Simulation summary

* substitutional N on the O site near the a-SiO2/a-InGaZnO4 interface, model 2, 3.5 Å into the a-InGaZnO4 from interface 1: TASK (remark: one site in one model; a metastable level in HSE06; includes a wider rearrangement of the stack; an unsure charge correction; the same calculation in HSE06 missed its lab check) defect level (+3/+1) above EV of a-InGaZnO4 1.46 eV